Calculated properties

S3Sc2 (Fddd), P_S, Wyckoff position 32h (0.12, 0.37, 0.21) by r2SCAN with HSE06 band edges (remark: further charges may be stable) -> transition level ε(3+/0) measured from the VBM 0.70 eV, transition level ε(3+/0) measured down from the CBM 1.29 eV, transition level ε(0/-) measured from the VBM 0.78 eV, transition level ε(0/-) measured down from the CBM 1.21 eV
Bi6O12W (R-3), N_O, 18f site at (0.04, 0.17, 0.88) by r2SCAN+rVV10 with HSE06 band edges -> transition level ε(3+/2+) measured from the VBM 0.88 eV, transition level ε(3+/2+) measured down from the CBM 2.44 eV
MgHgTe2 (I-42d), Hg on Mg's site by HSE06 -> transition level ε(2+/0) measured from the VBM 0.01 eV, transition level ε(2+/0) measured down from the CBM 1.62 eV
Nb9O25P (I-4), C_O, at (x, y, z) = (0.05, 0.12, -0.0), Wyckoff 8g by HSE06 (remark: By its imaginary polar vibration the perfect crystal would distort at 0 K, and these numbers are for the undistorted form) -> transition level ε(4+/+) measured from the VBM 3.10 eV, transition level ε(4+/+) measured down from the CBM 0.59 eV
LiGeBO4 (I-4), N on O's site by HSE06 -> transition level ε(0/-) measured from the VBM 3.52 eV, transition level ε(0/-) measured down from the CBM 3.26 eV
beta-Ga2O3 (C2/m), Be_Ga-Be_Ga associate by r2SCAN -> transition level ε(0/-) measured from the VBM 0.49 eV, transition level ε(-/2-) measured from the VBM 0.80 eV
Bi2Ca2Se5 (P-3m1), Bi_Ca by r2SCAN+rVV10 with HSE06 band edges (remark: further charges may be stable) -> transition level ε(+/0) measured from the VBM 1.44 eV, transition level ε(+/0) measured down from the CBM 0.01 eV
ordered Mg0.25Zn0.75S (P-43m), S_Zn by HSE06 -> transition level ε(-/2-) measured from the VBM 2.39 eV, transition level ε(-/2-) measured down from the CBM 1.18 eV